First-principles data

According to harmonic transition-state theory on RPBE//rev-vdW-DF2, the surface reaction Al(CH₃)(ads) + H(ads) → Al(ads) + CH₄(ads) on Ru(10-11) (remark: a lower path, on which other bonds change too, may exist) has a log10 of the forward rate constant in s⁻¹ (200 °C, per site at unit coverages) of -6.2, a log10 of the forward rate constant in s⁻¹ (300 °C, per site at unit coverages) of -2.8, a log10 of the forward rate constant in s⁻¹ (400 °C, per site at unit coverages) of -0.5 and a log10 of the backward rate constant in s⁻¹ (300 °C, per site at unit coverages) of 2.1. At the harmonic transition-state theory on rev-vdW-DF2 level, the reaction Mo(C2H5)I3* → MoI3* + C2H5* on Mo(110) (remark: this method missed its lab check on barriers; the barrier may be too low, as DFT didn't follow the whole path) shows a log10 of the forward rate constant in s⁻¹ (200 °C) of 9.6, a log10 of the forward rate constant in s⁻¹ (300 °C) of 10.2 and a log10 of the forward rate constant in s⁻¹ (400 °C) of 10.5.